Calculated properties

FeCoPt (Imm2) by r2SCAN -> DOS at EF with SOC 0.47 per eV per atom, atomisation energy per atom including spin-orbit effects 4.99 eV/atom
BiAlRhO6 (P-31c) by r2SCAN -> DOS at EF with SOC 0.27 per eV per atom
Ba2Ir3Al9 (Cmcm) by r2SCAN -> DOS at EF with SOC 0.27 per eV per atom
Ba2BiCu3O6 (P4/mmm) by r2SCAN -> DOS at EF with SOC 0.17 per eV per atom
Cu14AuGe (Amm2) by r2SCAN -> DOS at EF with SOC 0.33 per eV per atom
TaNb4Zn (P4/mmm) by r2SCAN -> DOS at EF with SOC 0.94 per eV per atom, atomisation energy per atom including spin-orbit effects 5.76 eV/atom
Ba2Au3GaGe4 (P-4m2) by r2SCAN -> DOS at EF with SOC 0.38 per eV per atom
MgAu2Al (P63/mmc) by r2SCAN -> DOS at EF with SOC 0.21 per eV per atom
NbW5 (Cmmm) by r2SCAN -> DOS at EF with SOC 0.37 per eV per atom, atomisation energy per atom including spin-orbit effects 7.44 eV/atom
La3Sn2Ge2 (Immm) by r2SCAN -> DOS at EF with SOC 0.46 per eV per atom
CrNiRhIr (Pmm2) by r2SCAN -> DOS at EF with SOC 0.96 per eV per atom, atomisation energy per atom including spin-orbit effects 5.01 eV/atom
PuCoAl (Amm2) by r2SCAN -> DOS at EF with SOC 0.76 per eV per atom